First-principles data

We ran DFT-LDA on Au<sub>2</sub>SnSb<sub>2</sub> (No. 166) (-1.5% biaxial strain in the (0001) plane) and found that its density of states within about 0.2 eV of the Fermi level is 0.465 states/eV per atom and its mean in-plane stress, positive in tension is -0.793 GPa.

We ran r2SCAN meta-GGA on Zr<sub>6</sub>PtSn (No. 200) and found that its density is 8.465 g/cm³, its mean distance to the nearest neighbour is 2.779 Å, its lattice constant a is 5.528 Å and its mean distance from the Pt site to its 12 nearest neighbours is 3.070 Å.